hexagonal niobium phosphide (NbP) (P-6m2) / DFT (PBE) / density 6.407 g cm⁻³ / average nearest-neighbor distance 2.547 angstrom / unit-cell parameter a 3.332 angstrom / c 3.340 angstrom / average nearest-neighbor distance at the 6-coordinate Nb site 2.547 angstrom [experiment: NbP (tetragonal, I41md): density 6.5 g/cm³ (298 K)]
hexagonal lithium magnesium arsenide (LiMg4As3) (P-6m2) / DFT (PBEsol) / density 3.207 g cm⁻³ / average nearest-neighbor distance 2.652 angstrom / unit-cell parameter a 4.408 angstrom / c 10.12 angstrom / average nearest-neighbor distance at the 6-coordinate Li site 2.545 angstrom